Simulation summary

With transition-state theory on r²SCAN+rVV10, we obtain for (2,4-dimethylpentadienyl)(ethylcyclopentadienyl)ruthenium adsorbed on a full inhibitor layer of trimethoxy(propyl)silane (bound by Si(nPr)(OMe)3 → SiC6H15O3* + ½ H2; 1.9 per nm²), less one molecule per cell, on clean (0001) facet of Ru (1.57 nm² cell) (remark: not checked against measurements; with estimated vibrations) an Arrhenius E$_{a}$ for molecular desorption at 250 °C of 1.38 eV, a log10 of the desorption prefactor of the molecularly adsorbed species in s⁻¹ at 250 °C of 18.0, a log10 of the rate coefficient for molecular desorption in s⁻¹ at 150 °C of 1.5, a log10 of the rate coefficient for molecular desorption in s⁻¹ at 250 °C of 4.7 and a log10 of the rate coefficient for molecular desorption in s⁻¹ at 350 °C of 6.8.
Calculations on Na on the Si site (Na$_\text{Si}$) in MoSi$_{2}$ (space group I4/mmm) with RPBE on r²SCAN geometries (remark: not checked against measurements; may not be converged with the cell's size) yield a Na impurity formation energy, referenced to bulk Na and bulk Si of 3.40 eV.
Calculations on Fe in an interstitial position (Fe$_\text{i}$) in α-quartz SiO$_{2}$ (space group P3$_{2}$21) (charge +2, spin 2, about C1 symmetry, nucleus: O with 2 Si at 1.67 Å and 1 Fe at 2.01 Å, 2.01 Å from the atom with the most spin, mean of 2 alike) with HSE06 hybrid DFT yield a ¹⁷O isotropic hyperfine coupling constant of -6.81 MHz, a ¹⁷O dipolar hyperfine coupling T (A∥ = a$_{iso}$ + 2T) of -1.59 MHz, a ¹⁷O nuclear quadrupole coupling e²Qq/h of -4.61 MHz, an asymmetry parameter of the electric-field-gradient (EFG) tensor of 0.79, a spin-up minus spin-down electron count in the atom's Voronoi cell of 0.056 electrons and a s-orbital spin population in the atom's PAW sphere of 0.003 electrons.
Calculations on Fe in an interstitial position (Fe$_\text{i}$) in wurtzite GaN (space group P6$_{3}$mc) (charge +3, spin 5/2, about C3v symmetry, nucleus: Ga with 4 N at 1.84 to 2.15 Å and 1 Fe at 2.43 Å, 2.43 Å from the atom with the most spin, mean of 3 alike) with DD-PBE0 on HSE06 geometries yield a ⁶⁹Ga quadrupole coupling constant of -53.6 MHz and a spin-up minus spin-down electron count in the atom's Voronoi cell of -0.004 electrons.